[AM05] Fe3CoPdNi [Amm2, No. 38], (010) surface plane, film thickness 7.3 Å (remark: doubtful: it includes the strain energy of another functional's geometry): surface energy = 2.74 J/m²
[BLYP] LaAsO3 [P21/m, No. 11], (001) surface plane, film thickness 6.1 Å (remark: doubtful: it includes the strain energy of another functional's geometry): surface energy = 0.28 J/m²
[vdW-DF-cx] InCo [Pm-3m, No. 221], (110) surface plane, film thickness 13.0 Å (remark: doubtful: it includes the strain energy of another functional's geometry): surface energy = 1.50 J/m²
[DFT (LDA)] sodium metaniobate (NaNbO3) [R3c, No. 161], (11-20) surface plane, film thickness 8.2 Å (remark: doubtful: it includes the strain energy of another functional's geometry): surface energy = 1.34 J/m²
[DFT (r2SCAN)] PtNiSi2 [Pmc21, No. 26], (010) surface plane, film thickness 5.8 Å: surface energy = 2.14 J/m²
[DFT (r2SCAN)] RuCoSi2 [P21, No. 4], (100) surface plane, film thickness 13.8 Å (remark: doubtful: it includes the strain energy of another functional's geometry): surface energy = 2.73 J/m²
[DFT (LDA)] Ir3Ni2 [C2/m, No. 12], (100) surface plane, film thickness 3.8 Å (remark: doubtful: it includes the strain energy of another functional's geometry): surface energy = 3.60 J/m²
[WC] ordered Zr0.5Ti0.5O2 [C2/m, No. 12], (100) surface plane, film thickness 12.1 Å (remark: doubtful: it includes the strain energy of another functional's geometry): surface energy = 0.82 J/m²
[DFT-PBE] ordered Mg0.5Zn0.5Se [P63mc, No. 186], (10-10) surface plane, film thickness 7.2 Å: surface energy = 0.38 J/m²
[DFT (r2SCAN)] Pb2SSe [R-3m], (11-20) surface, 8.6 Å film (remark: doubtful: it includes the strain energy of another functional's geometry): surface energy = 0.32 J/m²
[DFT-PBE] Li3Cd [Fm-3m, No. 225], (110) surface plane, film thickness 9.3 Å (remark: doubtful: it includes the strain energy of another functional's geometry): surface energy = 0.60 J/m²
[DFT-PBE] GaAl2As3 [Imm2, No. 44], (100) surface plane, film thickness 4.1 Å: surface energy = 0.53 J/m²